First-principles data

Mn2Sn3O8 in C2/m
functional: r2SCAN+U
electron DOS mass m_de: 0.31 m₀
N_C (300 K): 4.3e+18 per cm³
energy separation to the next conduction band of the same spin: 1.98 eV
hole mass: 2.3 m₀
DOS effective mass m*_DOS (holes): 3.8 m₀
N_v at 300 K: 1.9e+20 per cm³

Ag2AlSbS4 in P1
functional: r2SCAN
electron DOS mass m_de: 1.6 m₀
N_C (300 K): 5.1e+19 per cm³
energy distance from the lowest conduction band to the next: 0.62 eV
hole mass: 1.2 m₀
DOS effective mass m*_DOS (holes): 2.0 m₀
N_v at 300 K: 7.2e+19 per cm³

Li2MgMnF6 in R3
functional: r2SCAN+U
electron DOS mass m_de: 0.38 m₀
N_C (300 K): 5.9e+18 per cm³
energy separation to the next conduction band of the same spin: 4.57 eV
separation between the spin-up and spin-down conduction band minima: 0.61 eV
hole mass: 32 m₀
DOS effective mass m*_DOS (holes): 24 m₀

CaMg2Al2N4 in Cm
functional: r2SCAN
electron DOS mass m_de: 0.33 m₀
N_C (300 K): 4.7e+18 per cm³
energy distance from the lowest conduction band to the next: 1.32 eV
hole mass: 1.2 m₀
DOS effective mass m*_DOS (holes): 2.0 m₀
N_v at 300 K: 7.3e+19 per cm³

SrNbVO6 in P3
functional: r2SCAN
electron DOS mass m_de: 22 m₀
N_C (300 K): 2.7e+21 per cm³
energy distance from the lowest conduction band to the next: 0.02 eV
hole mass: 4.3 m₀
DOS effective mass m*_DOS (holes): 13 m₀
N_v at 300 K: 1.2e+21 per cm³

K3Sr2MoO6 in C2/m
functional: r2SCAN+U
electron DOS mass m_de: 7.5 m₀
N_C (300 K): 5.2e+20 per cm³
energy separation to the next conduction band of the same spin: 0.05 eV
DOS effective mass m*_DOS (holes): 24 m₀
N_v at 300 K: 3e+21 per cm³
spacing between the uppermost valence band and the next one of like spin: 1.57 eV

barite-type cesium perchlorate
functional: r2SCAN
electron DOS mass m_de: 0.55 m₀
N_C (300 K): 1e+19 per cm³
energy distance from the lowest conduction band to the next: 0.86 eV
hole mass: 47 m₀
DOS effective mass m*_DOS (holes): 37 m₀
N_v at 300 K: 5.7e+21 per cm³

Ca4Ce3PuN8 in R-3m
functional: r2SCAN
electron DOS mass m_de: 13 m₀
N_C (300 K): 1.1e+21 per cm³
energy separation to the next conduction band of the same spin: 0.00 eV
separation between the spin-up and spin-down conduction band minima: 0.10 eV
hole mass: 1.6 m₀
DOS effective mass m*_DOS (holes): 1.4 m₀